Compound, Space group, Functional, Result
NiRhZn2, "P4/mmm, no. 123", r²SCAN, mean Bader atomic volume of nickel 12.3 Å3; mean Bader atomic volume of rhodium 16.1 Å3; mean Bader atomic volume of zinc 10.8 Å3
CsVOF4 (cesium oxotetrafluorovanadate(V)), "Pnma, no. 62", r²SCAN, mean Bader atomic volume of cesium 35.6 Å3; mean Bader atomic volume of vanadium 6.3 Å3; mean Bader atomic volume of oxygen 18.3 Å3; mean Bader atomic volume of fluorine 15.3 Å3
Ta2MnRu, Fm-3m, r²SCAN, mean Bader atomic volume of tantalum 13.9 Å3; mean Bader atomic volume of manganese 13.4 Å3; mean Bader atomic volume of ruthenium 18.6 Å3
Ca2La5Y, "I4/mmm, no. 139", r²SCAN, mean Bader atomic volume of calcium 24.5 Å3; mean Bader atomic volume of lanthanum 45.1 Å3; mean Bader atomic volume of yttrium 31.2 Å3
Ca2Pd3Ga4Sn, "P-4m2, no. 115", r²SCAN, mean Bader atomic volume of calcium 14.3 Å3; mean Bader atomic volume of palladium 23.9 Å3; mean Bader atomic volume of gallium 18.2 Å3; mean Bader atomic volume of tin 24.1 Å3
V5Sb, "Cmmm, no. 65", r²SCAN, mean Bader atomic volume of vanadium 13.0 Å3; mean Bader atomic volume of antimony 22.1 Å3
La2MgZn4Al3, "P-4m2, no. 115", r²SCAN, mean Bader atomic volume of lanthanum 23.9 Å3; mean Bader atomic volume of magnesium 7.3 Å3; mean Bader atomic volume of zinc 25.1 Å3; mean Bader atomic volume of aluminum 17.0 Å3
La8RuIrPd2, "P2/m, no. 10", r²SCAN, mean Bader atomic volume of lanthanum 29.8 Å3; mean Bader atomic volume of ruthenium 35.3 Å3; mean Bader atomic volume of iridium 38.2 Å3; mean Bader atomic volume of palladium 38.9 Å3